Computed values

r2SCAN molecular dynamics gives the recoil ejection of HfBr2 from the surface of bromine-modified reconstructed m-HfO2(001), with O replaced by 2 Br (2.8 per 100 Å²) (HfBr2 (bridging ligands included) given a 11.77 eV kick normal to and out of the surface, 3 Hf-O and 2 Br-Hf bonds to the surface, Hf lying 2.47 Å below the top atom, 1.06 nm² lateral cell, 0 K, one MD run, desorbing fragment = kicked atoms with retained ligands, minus any fragments that broke loose) (remark: may be off, as the trajectory didn't conserve energy well) a restoring force on the departing fragment at 284.03 fs of 0.58 eV/Å and a restoring force on the departing fragment at 380.03 fs of -1.27 eV/Å.

r2SCAN molecular dynamics gives the recoil ejection of ZrF from the surface of surface-fluorinated monoclinic ZrO2(-111) (F areal density 18.0 nm⁻²) (single-trajectory MD, 15.45 eV recoil of the whole ZrF group along the outward surface normal, 3 Zr-O and 4 Zr-F bonds to the surface, Zr 1.80 Å below the highest atom, 1.33 nm² cell, 0 K, departing fragment including ligands taken along by the kicked atoms and excluding any that broke off) a restoring force on the departing fragment at 98.34 fs of 1.92 eV/Å, a restoring force on the departing fragment at 119.46 fs of -0.20 eV/Å, a restoring force on the departing fragment at 143.12 fs of 1.55 eV/Å, a restoring force on the departing fragment at 166.72 fs of 0.46 eV/Å and a restoring force on the departing fragment at 194.8 fs of 0.08 eV/Å.